First-principles data

TaRuBi in F-43m
functional: HSE03
calculated lowest direct band-gap energy E_dir: 1.344 eV

Mg2EuAs2 in P-3m1, -1.5% biaxial strain in the (0001) plane, other dimensions held
functional: DFT (PBEsol)
wavenumber of the lowest-lying optical phonon at the Brillouin zone centre (negative if imaginary): 110.0 1/cm